amorphous HfO2 with 6.7 OH per nm², reaction SiMe2(nOct)(NMe2) → SiMe2(nOct)* + NMe2* (SiMe2(nOct)(NMe2) = (dimethylamino)dimethyl(octyl)silane), 2.39 nm² cell, gas at 10 Pa | transition-state theory on HSE06-D3(BJ)//r2SCAN+rVV10 (remark: r2SCAN+rVV10 missed its lab check on sticking probabilities; includes a rearrangement of the surface; one patch of a glass that a learned potential made; with estimated vibrations) | log10 of the rate constant of the reaction from the adsorbed state in s⁻¹ (250 °C): -6.1
bare TiN(100), reaction ZrCl4 → ZrCl3* + Cl* at a full inhibitor layer of aniline (bound by aniline → C6H6N* + ½ H2; 4.5 per nm²), 1.78 nm² cell, gas at 10 Pa | transition-state theory on optB88-vdW//r2SCAN+rVV10 (remark: not checked against measurements; from a constrained structure, not a true saddle; other bonds change too; the inhibitors move aside, over an unknown barrier; the top may be a constrained point on the way into the layer; with estimated vibrations) | log10 of the rate constant of the reaction from the adsorbed state in s⁻¹ (250 °C): -2.6
bare Cu(111), reaction [C6H13S]* + Ru(tmm)(CO)3 → [C6H13S]Ru(tmm)(CO)2* + CO (Ru(tmm)(CO)3 = tricarbonyl(trimethylenemethane)ruthenium) at a full inhibitor layer of hexanethiol (bound by HexSH → C6H13S* + ½ H2; 6.1 per nm²), 1.48 nm² cell, gas at 10 Pa | transition-state theory on rev-vdW-DF2//r2SCAN+rVV10 (remark: not checked against measurements; a structure isn't fully relaxed; from a constrained structure, not a true saddle; its electronic state is in doubt; with estimated vibrations) | log10 of the rate constant of the reaction from the adsorbed state in s⁻¹ (250 °C): -79.4
amorphous SiO2 with 4.1 OH per nm², reaction Mo(MeCp)(CO)2(NO) → Mo(MeCp)(CO)(NO)* + CO (Mo(MeCp)(CO)2(NO) = dicarbonyl(methylcyclopentadienyl)(nitrosyl)molybdenum) at a full inhibitor layer of bis(dimethylamino)dimethylsilane (bound by SiMe2(NMe2)2 + H* → SiC4H12N* + C2H7N; 2.1 per nm²), less one molecule per cell,, 1.45 nm² cell, gas at 10 Pa | transition-state theory on HSE06-D3(BJ)//r2SCAN+rVV10 (remark: not checked against measurements; one patch of a glass that a learned potential made; the reference layer relaxed to a lower form; the slab has a lower form; with estimated vibrations) | log10 of the rate constant of the reaction from the adsorbed state in s⁻¹ (250 °C): -8.1
bare W(110), reaction HfCl4 → HfCl3* + Cl* at a full inhibitor layer of butylsilane (bound by SiH3(nBu) → SiC4H11* + ½ H2; 4.7 per nm²), less one molecule per cell,, 1.48 nm² cell, gas at 10 Pa | transition-state theory on optB88-vdW//r2SCAN+rVV10 (remark: not checked against measurements; from a constrained structure, not a true saddle; the reference layer relaxed to a lower form; the top may be a constrained point on the way into the layer; with estimated vibrations) | log10 of the rate constant of the reaction from the adsorbed state in s⁻¹ (250 °C): 5.2